Crystal; Case; Theory; Remark; Thermochemical threshold at 0 K [eV]
gas-phase dissociative ionization e⁻ + Hf(CH2Ph)Cl3 → Hf(CH2Ph)Cl2⁺ (rearranged) + Cl + 2 e⁻; -; r2SCAN-D4//ωB97X-D3(BJ); not checked against measurements; 10.80
gas-phase ion-pair formation e⁻ + Mo(O)Et → MoEt⁺ (rearranged) + O⁻ + e⁻; -; r2SCAN-D4//ωB97X-D3(BJ); not checked against measurements; 11.44
fragmentation of an isolated GeF₃(OH) molecule into GeF₃⁻ and OH upon electron attachment; -; CCSD(T)//ωB97X-D3(BJ); not checked against measurements; 0.80
gas-phase dissociative electron attachment e⁻ + InMe2(nPr) → InMe2 + nPr⁻; -; r2SCAN-D4//ωB97X-D3(BJ); not checked against measurements; 2.44
the gas-phase ion-pair formation e⁻ + Si(NH2)2 → Si(NH2)⁺ + NH2⁻ + e⁻; -; B2GP-PLYP-D3(BJ)//ωB97X-D3(BJ); not checked against measurements; 10.36
gas-phase dissociative ionization e⁻ + SiMe3(OPh) → SiMe2(OPh)⁺ + CH3 + 2 e⁻; -; ωB97M-V//ωB97X-D3(BJ); not checked against measurements; 9.98
gas-phase dissociative ionization e⁻ + Si(tBu)F2 → SiF2 + tBu⁺ + 2 e⁻; -; r2SCAN-D4//ωB97X-D3(BJ); not checked against measurements; 8.25
gas-phase dissociative electron attachment e⁻ + Te(tBu) → Te + tBu⁻; -; CCSD(T)//ωB97X-D3(BJ); not checked against measurements; 2.01
electron-impact dissociative attachment of BiBr₃ gas forming BiBr₂ and Br⁻; -; PBE0-D3(BJ)//ωB97X-D3(BJ); not checked against measurements; -0.67
gas-phase dissociative electron attachment e⁻ + tBuNH2 → CH3C(CH2)(CH3)NH2⁻ + H; parent molecule: tert-butylamine; r2SCAN-D4//ωB97X-D3(BJ); not checked against measurements; 3.99
gas-phase ion-pair formation e⁻ + n-C5H12 → CH3CH2CHCH2CH3⁺ + H⁻ + e⁻; parent molecule: pentane; PBE0-D3(BJ)//ωB97X-D3(BJ); not checked against measurements; 10.51
the gas-phase ion-pair formation e⁻ + Cu(acac)(C2H4) → Cu(acac)⁻ + C2H4⁺ + e⁻; acac: acetylacetonato; B2GP-PLYP-D3(BJ)//ωB97X-D3(BJ); not checked against measurements; 11.72